{"compound": "amorphous germanium-arsenic-tellurium-selenium (34 at.% Ge, 30 at.% As, 22 at.% Te and 14 at.% Se)", "method": "r²SCAN+rVV10", "remark": "a learned potential made the glass", "mass density (ρ) [g/cm³]": 5.092, "elastic modulus [GPa]": 30.757, "CN_avg": 2.993, "average nearest-neighbor bond length [Å]": 2.537, "formation energy per atom (E_form) [eV/atom]": 0.028}
{"compound": "amorphous Si10Se90", "method": "r²SCAN+rVV10", "remark": "a learned potential made the glass", "mass density (ρ) [g/cm³]": 3.96}